[r²SCAN] CuNi2Co (P4/mmm): shear modulus G = 83 GPa, Young's modulus = 219 GPa
[r²SCAN] VZrCr2O6 (P-31c): shear modulus G = 107 GPa, Young's modulus = 276 GPa
[r²SCAN+rVV10] Pb6S5 (C2/m): shear modulus G = 19 GPa, Young's modulus = 51 GPa
[r²SCAN] SrIr2O6 (P-31m): shear modulus G = 41 GPa, Young's modulus = 109 GPa
[r²SCAN] LaCaHOCl2 (P4/nmm): shear modulus G = 31 GPa, Young's modulus = 79 GPa
[PBEsol] CaMg (Pm-3m): shear modulus G = 13 GPa, Young's modulus = 34 GPa
[r²SCAN] MgCa4Sr5Te10 (P2/m): shear modulus G = 21 GPa, Young's modulus = 52 GPa
[r²SCAN] Ti3Mg6O5N4 (P-3m1): shear modulus G = 154 GPa, Young's modulus = 368 GPa
[r²SCAN+rVV10] VHf2B6 (P6/mmm): shear modulus G = 250 GPa, Young's modulus = 572 GPa
[r²SCAN+rVV10] Y2AsSe (P4/mmm): shear modulus G = 56 GPa, Young's modulus = 139 GPa
[r²SCAN+rVV10] Mo3Sb4AsTe2 (I4/mmm): shear modulus G = 86 GPa, Young's modulus = 210 GPa
[r²SCAN+rVV10] Sn2In6Cd2AsP9 (P1): shear modulus G = 32 GPa, Young's modulus = 84 GPa
[r²SCAN] Ge4TeO11 (P-1): shear modulus G = 129 GPa, Young's modulus = 318 GPa
[r²SCAN] Al8Bi3La5O24 (R3): shear modulus G = 114 GPa, Young's modulus = 282 GPa
[r²SCAN] Ca3N2 (tricalcium dinitride) (C2/m): shear modulus G = 35 GPa, Young's modulus = 91 GPa
[r²SCAN+rVV10] Ba2OTe (P4/nmm): shear modulus G = 18 GPa, Young's modulus = 47 GPa
[r²SCAN] ScIr3B (P63/mmc): shear modulus G = 99 GPa, Young's modulus = 263 GPa
[r²SCAN] RuCr2B12 (Pnnm): shear modulus G = 246 GPa, Young's modulus = 565 GPa
[r²SCAN] CaMgN (R-3m): shear modulus G = 34 GPa, Young's modulus = 88 GPa
[r²SCAN] Ni6CuO12 (I41/amd): shear modulus G = 62 GPa, Young's modulus = 162 GPa
[r²SCAN+U] TiOTe (P213): shear modulus G = 37 GPa, Young's modulus = 101 GPa
[r²SCAN] Nb2ZrC3 (P4/nmm): shear modulus G = 200 GPa, Young's modulus = 485 GPa
[r²SCAN+rVV10] AlLiSiS4 (P-42c): shear modulus G = 6 GPa, Young's modulus = 16 GPa
[r²SCAN] MoNiN2 (P63/mmc): shear modulus G = 157 GPa, Young's modulus = 398 GPa
[r²SCAN] LiBe2AlGe4S8Cl8 (C2): shear modulus G = 8 GPa, Young's modulus = 18 GPa
[r²SCAN+rVV10] TlSb2O6 (P-31m): shear modulus G = 43 GPa, Young's modulus = 114 GPa
[r²SCAN] Re2WHfN6 (Amm2): shear modulus G = 136 GPa, Young's modulus = 347 GPa
[r²SCAN+U] TaTiAlO6 (P42nm): shear modulus G = 130 GPa, Young's modulus = 331 GPa
[r²SCAN] LaAuAl4Ge2 (R-3m): shear modulus G = 52 GPa, Young's modulus = 130 GPa
[r²SCAN] Cs2Te3 (Cmc21): shear modulus G = 6 GPa, Young's modulus = 16 GPa
[r²SCAN+rVV10] W2TaHg3S6 (Pmc21): shear modulus G = 21 GPa, Young's modulus = 55 GPa
[r²SCAN] YMnGa (Pnma): shear modulus G = 50 GPa, Young's modulus = 123 GPa